Simulation summary

Mg4LaY in F-43m, Hf substituting for Y, 1 in 8 by MS0 → near-Fermi-level density of states (DOS, window half-width ≈ 0.4 eV) 0.957 states/eV per atom
Sc4CN in C2/m by SG4 → near-Fermi-level density of states (DOS, window half-width ≈ 0.4 eV) 0.708 states/eV per atom
ordered Hf0.5Ti0.5Se2 in P2/m by LDA → near-Fermi-level density of states (DOS, window half-width ≈ 0.4 eV) 0.292 states/eV per atom
NbO-type tungsten mononitride, O_N, site fraction 1/12 by r2SCAN → near-Fermi-level density of states (DOS, window half-width ≈ 0.4 eV) 0.267 states/eV per atom
Y8CTe3S3 in R-3m, Se_S, site fraction 1/6 by HSE06 → near-Fermi-level density of states (DOS, window half-width ≈ 0.4 eV) 0.371 states/eV per atom
Rh5La2B4 in Fmmm, Au_Rh (site 1 of 3), site fraction 1/15 by HSE06 → near-Fermi-level density of states (DOS, window half-width ≈ 0.4 eV) 0.280 states/eV per atom
1T-titanium(IV) telluride in P-3m1, Ga_Ti, site fraction 1/9 by vdW-DF3-opt1 → near-Fermi-level density of states (DOS, window half-width ≈ 0.4 eV) 0.538 states/eV per atom
Co2GaGe2 in P-3m1, neutral Co vacancy, 30-atom cell by HSE06 → near-Fermi-level density of states (DOS, window half-width ≈ 0.4 eV) 0.252 states/eV per atom
Sc5SiS5 in C2/m, neutral S-on-Si antisite, 44-atom cell by LDA → near-Fermi-level density of states (DOS, window half-width ≈ 0.4 eV) 0.280 states/eV per atom
BiPS in Pnma by LDA → near-Fermi-level density of states (DOS, window half-width ≈ 0.4 eV) 0.144 states/eV per atom
Sn3Rh6SrAs in P-6m2, Sr_i[0], 33 atoms/cell by r2SCAN → near-Fermi-level density of states (DOS, window half-width ≈ 0.4 eV) 0.375 states/eV per atom
Sn2PdRh3La2 in P3m1, Al_Sn (next to 3 Pd and 3 Rh), site fraction 1/8 by PBEsol → near-Fermi-level density of states (DOS, window half-width ≈ 0.4 eV) 0.596 states/eV per atom
LaRh2CoGa4 in R-3m, neutral Ga-on-La antisite, 32-atom cell by r2SCAN → near-Fermi-level density of states (DOS, window half-width ≈ 0.4 eV) 0.511 states/eV per atom
AlAg5 in Cm, Si_Al, site fraction 1/6 by r2SCAN → near-Fermi-level density of states (DOS, window half-width ≈ 0.4 eV) 0.252 states/eV per atom
Ni3RhFe4 in Pmma, Pt_Ni (site 3 of 3), site fraction 1/12 by rMS-RPBEl → near-Fermi-level density of states (DOS, window half-width ≈ 0.4 eV) 0.842 states/eV per atom, spin polarization near the Fermi level -36.16 %, net spin magnetic moment per cell 54 μ_B, maximum site-projected spin moment 2.890 μ_B
Ti2Pt9Zn in P4/mmm, neutral Ti vacancy, 24-atom cell by PBEsol → near-Fermi-level density of states (DOS, window half-width ≈ 0.4 eV) 0.687 states/eV per atom